Calculated properties

Q: What does r²SCAN-D4//ωB97X-D3(BJ) give for the reactant complex of the gas-phase protolysis MoOCl4 + PH3 → MoO(PH2)Cl3 + HCl (singlet) (remark: not checked against measurements)?
A: The enthalpy change from the free reactants at 298 K is -32.4 kJ mol⁻¹.

Task: estimate the r²SCAN with a full core hole result for an O atom (neighbours Ga at 1.95 Å (which has 4 O), Zn at 1.98 Å (4 O), In at 2.14 Å (5 O), In at 2.27 Å (6 O)) in amorphous multicomponent oxide with In, Ga and Zn cations in a mole ratio of 5:1:6 (non-defective cell, melt-quench realization 6, spectrum broadened by 1 eV, photon energies calibrated using the experimental ZnO peak) (remark: such values missed their lab check; a learned potential made the glass).
Answer: O K-edge onset energy (σ = 0.25 Mb) 532.31 eV, absorption-weighted mean photon energy ⟨E⟩ at the O K edge from 528 to 548 eV 538.36 eV, O K-edge XANES peak energy (peak 1 of 4) 534.2 eV, position of the 2nd of 4 oxygen K-edge absorption peaks 536.8 eV, energy position of peak 3 of 4 in the O K-edge absorption spectrum 538.6 eV and energy of the 4th of 4 peaks in the oxygen K-edge X-ray absorption spectrum 543.1 eV

Q: What does r²SCAN on HSE06 geometries give for a N<sub>O</sub>-Ta<sub>Zr</sub> pair in baddeleyite (ZrO<sub>2</sub>) (charge -1, spin 1/2, on the O site with 4 Zr at a mean 2.21 Å, about C1 symmetry, nucleus: O with 2 Zr at 2.07 to 2.14 Å and 1 Ta at 2.10 Å, 2.1 Å from the atom with the most spin) (remark: in a test radical the isotropic part was over 25% off the all-electron value)?
A: The ¹⁷O A<sub>iso</sub> is 0.39 MHz and the A<sub>dip</sub>(¹⁷O) (A∥ = A<sub>iso</sub> + 2A_dip) is -1.21 MHz.

Task: estimate the DFT-r2SCAN result for molybdenum silicide (Mo<sub>3</sub>Si) (Pm-3n, #223) (Cr<sub>3</sub>Si prototype, fully relaxed shear in the (001)[110] slip system).
Answer: shear stress (true) at 1.4% applied shear strain 1.67 GPa, shear stress (true) at 3.5% applied shear strain 4.17 GPa, shear stress (true) at 7% applied shear strain 8.28 GPa, shear stress (true) at 10.5% applied shear strain 12.2 GPa, shear stress (true) at 14% applied shear strain 15.7 GPa and shear stress (true) at 17.5% applied shear strain 18.5 GPa

Q: What does optB86b-vdW on r²SCAN geometries give for vacancy-mediated platinum diffusion in palladium silicide (Pd<sub>2</sub>Si) (P-62m, #189) (substituting for Pd, as a complex with a vacant Pd site) (remark: the same calculation in r2SCAN missed its lab check)?
A: The E<sub>a</sub> for diffusion at constant c<sub>v</sub> is 1.00 eV.

Q: What does LAK on r²SCAN geometries give for an O atom (bonded to 3 Zn; 2.77 Å from the defect) at an O vacancy holding one H (charge -1; as H on metal; the missing O was bonded to 4 Zn; nearest metals Zn at 1.6 Å, Zn at 1.8 Å, Zn at 1.8 Å, Zn at 2.3 Å and Zn at 3.1 Å) in amorphous multicomponent oxide with In, Ga and Zn cations in a mole ratio of 1:3:6 (remark: such values missed their lab check; a learned potential made the glass; metals trap two of the electrons, and in HSE06 such forms are almost never as stable as charge +1)?
A: The ¹⁷O quadrupolar coupling constant C_Q is 2.53 MHz.

Q: What does PBEsol (partly with r²SCAN force constants) + T-matrix give for the point defect N<sub>O</sub> in α-Al<sub>2</sub>O<sub>3</sub> (R-3c, #167) (charge state +5, N relaxed off-center, resembling an interstitial–vacancy pair) (remark: not checked against measurements; the defect's scattering is probably a little low; a charged defect's resonance can depend on the cell's size)?
A: The f<sub>res</sub>,min from the phonon scattering phase shifts, sharp or broad resonance is 4.6 THz.

Task: estimate the r²SCAN on HSE06 geometries result for the point defect Ni<sub>C</sub> in C (Fd-3m, #227) (charge 0, spin 1, about C3v symmetry, nucleus: C with 4 C at 1.52 to 1.55 Å, 2.47 Å from the atom with the most spin, mean of 3 alike).
Answer: spin-up minus spin-down electron count in the atom's Voronoi cell -0.005 electrons

Task: estimate the DFT-r2SCAN result for an O atom (bonded to 1 Ga and 2 Zn; 3.31 Å from the defect) at an O vacancy holding one H (charge +1; as H on metal; the missing O was bonded to 2 In, 1 Ga and 1 Zn; nearest metals In at 2.0 Å, In at 2.1 Å, Ga at 2.7 Å, Zn at 2.9 Å and Zn at 3.0 Å) in amorphous multicomponent oxide with In, Ga and Zn cations in a mole ratio of 3:2:1 (remark: not checked against measurements; a learned potential made the glass; without the cell's charged background, about 0.2 eV higher per unit of positive charge; with the core hole its sign may differ).
Answer: initial-state chemical shift of the O 1s binding energy from its mean in the defect-free film -0.41 eV and initial-state contribution to the O 1s binding energy shift, referenced to the same atom with no defect present 0.01 eV

Task: estimate the HSE06 ΔSCF on r²SCAN+rVV10 geometries result for a W atom (in F5W; bonded to 5 F, and to O of the surface) of the adsorbed product of the step O-H* + WF6 → O-WF5* + HF on (10-10) surface of AlN with one OH group bound to each outermost aluminum atom and one hydrogen atom to each outermost nitrogen atom (adsorbed at a surface density of 1.08 × 10¹⁴ per cm²) (remark: not checked against measurements; the surface is metastable, as it has a lower form; the product may have lower forms; less sure, as electrons probably drifted into a level that the hole pulls down; less sure for a transition metal in a compound).
Answer: W 4f7/2 BE shift from W with 6 bonded F neighbors in WF<sub>6</sub> vapor -3.23 eV

Task: estimate the transition-state theory on RPBE with r²SCAN+rVV10's prefactor result for a single Ir adatom at a square-microfacet (A-type) step on the Re(0001) surface (remark: the same calculation in r2SCAN+rVV10 missed its lab check on barriers).
Answer: rate constant k(25 °C) per path for descent of the step by hopping 0.0042 s⁻¹, rate constant k(100 °C) per path for descent of the step by hopping 4.0 s⁻¹, rate constant k(250 °C) per path for descent of the step by hopping 9900 s⁻¹ and rate constant k(400 °C) per path for descent of the step by hopping 750000 s⁻¹

Task: estimate the PBEsol + Kubo-Greenwood result for randomly placed Ta atoms on Al sites in NiAl (Pm-3m) (6.1 per 100 lattice sites, or 12% of the Al sites, begun with parallel moments, atoms at rest, averaged over directions, two spin channels in parallel) (remark: spin mixing could raise it).
Answer: ρ<sub>0</sub> 64.7 μΩ·cm and ratio of residual resistivity ρ<sub>0</sub> to defect content 11 μΩ cm per % of sites

Q: What does r²SCAN+rVV10 give for a freestanding (111)-oriented cubic fluorite CeO<sub>2</sub> (Fm-3m) film 6 cation layers thick (1×2 cell, bare, 2 La on Ce sites and 1 O vacancy per 102 Å² cell, dopants in the outermost cation layer) (remark: this method missed its lab check)?
A: The segregation energy relative to the film center (negative if favorable) is -0.555 eV per La.

Q: What does r²SCAN+rVV10 give for a free-standing (201) film of 8 cation layers cut from antipolar orthorhombic (Pbca) Hf0.5Zr0.5O2 (indexed on a 10.0 × 5.2 × 5.1 Å cell, Hf and Zr in alternate planes, with 3 H2O taken up on each face per 75 Å² cell) (remark: not checked against measurements; sensitive to the arrangement of H)?
A: The average Bader charge per cation in cation layer 7 from the higher-E<sub>vac</sub> surface is 2.67 e and the average Bader charge per cation in cation layer 8 from the higher-E<sub>vac</sub> surface is 2.64 e.

Q: What does HSE06 on r²SCAN geometries give for an O atom (bonded to 3 Ga; 2.77 Å from the defect) at an O vacancy holding one H (charge -1; as H on metal; the missing O was bonded to 3 Ga; nearest metals Ga at 1.6 Å, Ga at 1.9 Å, Ga at 2.1 Å, Ga at 3.2 Å and Ga at 3.4 Å) in Ga<sub>2</sub>O<sub>3</sub> in the amorphous phase (remark: such values missed their lab check; a learned potential made the glass; metals trap two of the electrons)?
A: The ¹⁷O quadrupolar coupling constant C_Q is 6.46 MHz.

Q: What does harmonic transition-state theory on rev-vdW-DF2 give for the reaction HCN* → CH* + N* on Si-terminated NbSi2(10-12) precovered with 2.0 N per nm² (1.53 nm² cell) (remark: this method missed its lab check on clean surfaces' barriers; the surface itself rearranges; the search may have missed a lower arrangement of the layer; any barrier to entering the layer is left out)?
A: The log10(s<sub>r</sub>) at 300 °C, with s<sub>r</sub> the reactive sticking coefficient without blocking by the layer is 0.0.

Q: What does rev-vdW-DF2 on r²SCAN+rVV10 geometries give for one N2 molecule on free-standing monolayer h-BN with a divacancy (remark: r2SCAN+rVV10 missed its lab check on the few such cases measured; bonds of the sheet break open; one such state, which may not be the lowest)?
A: The E(chemisorbed) − E(free gas) is -4.95 eV.

Task: estimate the r²SCAN+rVV10 result for the reaction Et* + H* → C2H6 (ligand's removal by adsorbed hydrogen; following C2H6 → Et* + H*) on adsorbate-free Pt(111) (surface cell area 1.07 nm²) (remark: its electronic state is in doubt).
Answer: Bader partial charge of the reacting carbon atom at the transition state -0.11 e and Bader partial charge of the reacting hydrogen atom at the transition state 0.09 e

Task: estimate the LDA on r²SCAN+rVV10 geometries result for a t-HfO<sub>2</sub> (001) slab in vacuum (P42/nmc, 6 cation layers) (nitrogen incorporated at both surfaces, 1 × (2 N replacing 3 O) per side in each 25 Å² surface cell, axes of the 3.6 × 3.6 × 5.2 Å cell) (remark: not checked against measurements; the film left that phase as it relaxed, and what it became depends on the search; the bare film is only metastable).
Answer: reaction energy per 3 O replaced by 2 N in the bare film, consuming NH<sub>3</sub> and releasing H<sub>2</sub>O (negative if favorable) 5.012 eV

Q: What does rev-vdW-DF2//r²SCAN+rVV10 give for the reaction Ga(C2H5)2* → GaC2H5* + H* + C2H4(g) (β-hydride elimination; the group's β H atom goes to a surface In atom that is bonded to its site) at two bonded surface atoms (In-H and P-Ga(C2H5)2) on otherwise clean (110)-oriented InP surface (surface cell area 1.47 nm²) (remark: not checked against measurements)?
A: The reaction energy with products at infinite separation is 1.75 eV, the reaction energy with products still adsorbed is 1.51 eV and the product desorption energy is 0.24 eV.

Task: estimate the ωB97M-V/SMD//B3LYP-D4 result for the aqueous cleavage of the Si-O bond of Si(OH)3-OH by acid hydrolysis with H3O⁺ (1 further explicit water, etchant at 1 mol/L, associative path) (remark: this method missed its lab check; with so few waters the barrier may be far off).
Answer: gas-phase electronic contribution to ΔG‡ at 25 °C -88.6 kJ mol⁻¹, implicit-solvent correction to the activation free energy at 25 °C 84.0 kJ mol⁻¹, zero-point correction to the Gibbs free energy barrier at 25 °C 17.7 kJ mol⁻¹, thermal enthalpy term ΔH‡_therm of the Gibbs energy of activation at 25 °C 0.6 kJ mol⁻¹ and activation entropy term −TΔS‡ at 25 °C 42.2 kJ mol⁻¹

Q: What does RPBE on rescaled r²SCAN geometries give for the point defect I<sub>i</sub> in rhodium silicide (RhSi) (Pnma, #62) (kick-out configuration with I on the Si site, in equilibrium with 1 bar HI and 1 bar H<sub>2</sub>, provided no compound precipitates) (remark: not checked against measurements; the lowest interstitial has a host atom off its site, which may take a high barrier to reach; the small cell strains the interstitial, raising its energy)?
A: The log10 of the iodine solubility (atoms per host atom) at 100 °C is -88.1, the log10 of the iodine solubility (atoms per host atom) at 400 °C is -51.2 and the log10 of the iodine solubility (atoms per host atom) at 800 °C is -34.0.

Q: What does DFT-r2SCAN give for a Ga atom (bonded to 4 O; 2.64 Å from the defect) at interstitial H (charge -1; as H on metal; nearest metals Ga at 1.8 Å, In at 1.9 Å, Ga at 2.6 Å, In at 2.8 Å and Zn at 3.5 Å) in melt-quenched amorphous InGaZnO<sub>4</sub> (quench rate 3 K/ps) (remark: not checked against measurements; a learned potential made the glass; usually not the lowest form at this charge; includes a lasting rearrangement of the glass; without the cell's charged background, about 0.2 eV higher per unit of positive charge; with the core hole its sign may differ)?
A: The initial-state chemical shift of the Ga 1s binding energy from its mean in the defect-free film is 0.17 eV and the initial-state contribution to the Ga 1s binding energy shift, referenced to the same atom with no defect present is -0.05 eV.

Task: estimate the RPBE//r²SCAN+rVV10 result for the reaction AsH3(g) → AsH2* + H* (dissociative adsorption; AsH2 goes to the Ga atom and H to the Sb atom) at two bonded surface atoms (bare Ga and bare Sb) on bare GaSb(110) (surface cell area 1.58 nm²) (remark: r2SCAN+rVV10 missed its lab check on barriers).
Answer: activation energy with respect to the adsorbed reactant 0.99 eV, E<sub>TS</sub> − E(separated reactants) 0.95 eV and reverse barrier 0.61 eV

Task: estimate the B3LYP-D4/C-PCM result for the fifth transition state in the aqueous cleavage of the Si-N bond of Si(NH2)F2-N(SiH3)2 (a cluster model of silicon nitride) by water (helped by NH3) (3 further explicit waters, etchant at 1 mol/L, associative path; at this point: H transfer).
Answer: Si-N bond distance (bond to the leaving group) 1.834 Å and imaginary frequency (absolute value) 455 1/cm

Task: estimate the r²SCAN ΔSCF on r²SCAN+rVV10 geometries result for a Zr atom (in C6H18N3Zr; bonded to 3 N, and to N of the surface) of the adsorbed product of the step Zr(NMe2)4 → Zr(NMe2)3* + NMe2* on pristine TiN (100) facet (adsorbed at a surface density of 0.86 × 10¹⁴ per cm²) (remark: its lab check passed, but had no case like this; the program warned about the relaxation's electronic state; its calibration, in a metal, may not carry over; the product may have lower forms; less sure for a transition metal in a compound).
Answer: Zr 3d5/2 core-level binding energy relative to E<sub>F</sub> (calibrated against one experimental peak) 180.06 eV

Q: What does r²SCAN+rVV10 give for the etch step (*O)SiF3 + Cl(g) → *O• + SiClF3(g) (Cl• breaking the last Si-O back bond, from the Si side; once the site has reacted with 2 HF) on a-SiO<sub>2</sub> with 4.1 F/nm² (initial bond lengths at one Si site: Si–F 1.56, 1.57, 1.57 Å, Si–O 1.60 Å, cell area 1.45 nm²) (remark: one patch of a glass that a learned potential made; one site of one small amorphous model; the surface is metastable, as it has a lower form; without the halogen atom's spin-orbit coupling)?
A: The ΔZPE of the transition state relative to the separated reactants is -0.03 eV, the zero-point energy correction to the pre-reaction adsorption energy is 0.01 eV and the ΔZPE of reaction (separated reactants → separated products) is -0.04 eV.

Q: What does RPBE//r²SCAN+rVV10 give for the ligand transfer F* + SiCl4 → Cl* + SiFCl3, which hands Cl to a top Al atom (originally bonded to 5 F; already with 1 Cl in place of as many F) on α-AlF<sub>3</sub>(01-12), five-coordinated site (surface unit cell of 1.92 nm²) (remark: r2SCAN+rVV10 missed its lab check on barriers; a more strongly bound state lies off this path; other bonds change too; the barrier may be largely the molecule's release from another site; the ligand ends on another atom)?
A: The overall barrier including desorption (largest rise from any state to a later one) is 1.59 eV.

Task: estimate the CCSD(T)//ωB97X-D3(BJ) result for the gas-phase ion-pair formation e⁻ + VEtCl3 → VEtCl2⁺ + Cl⁻ + e⁻ (remark: not checked against measurements; some of this molecule's thresholds have a large triples correction).
Answer: reaction threshold energy from thermochemistry at 0 K 7.97 eV

Task: estimate the PBEsol on HSE06 geometries result for Mn on Ga's site in zinc-blende GaAs (F-43m) (charge 0, spin 2, about C3v symmetry, nucleus: Mn with 4 As at 2.50 to 2.52 Å, part of the defect and with the most spin) (remark: not checked against measurements).
Answer: nuclear quadrupole coupling constant of ⁵⁵Mn 24.4 MHz

Q: What does r²SCAN molecular dynamics give for the recoil ejection of Si from the surface of NH<sub>2</sub>/NH-terminated a-Si<sub>3</sub>N<sub>4</sub>, reconstructed, then dosed with HF at 3.4 nm⁻² (kick along the outward normal to the Si atom and not to its ligands, which has 3 Si-N and 1 Si-F bonds to the surface or its ligands and lies 2.02 Å below the highest atom, 1.16 nm² cell at 0 K, one trajectory after a recoil of 19.0 eV, the departing fragment being the kicked atoms with any ligands that hung on them, less any that have broken away) (remark: a learned potential made the glass)?
A: The fragment magnetic moment from atomic-sphere integration, t = 112.81 fs is 0.30 Bohr magnetons and the fragment magnetic moment from atomic-sphere integration, t = 135.27 fs is 0.33 Bohr magnetons.

Q: What does RPBE ΔSCF on r²SCAN+rVV10 geometries give for a P atom (bonded to 3 Co of the surface) of reacted PCl3 (split into P (on Co) and 3 × Cl (on Co)) on clean (0001) surface of cobalt (adsorbed at a surface density of 1.19 × 10¹⁴ per cm²) (remark: not checked against measurements; other products may be lower)?
A: The shift in P 2p3/2 core ionisation energy (binding energy plus adsorbate-free surface work function) relative to phosphorus attached to 3 Cl in PCl<sub>3</sub> gas is -6.84 eV.